1. CuS<sub>2</sub>F (C222<sub>1</sub>): r2SCAN+rVV10 absorption of a small sphere in water (400 to 700 nm) 38 μm²/μm³, absorption of a small sphere in water (700 to 1350 nm) 6.7 μm²/μm³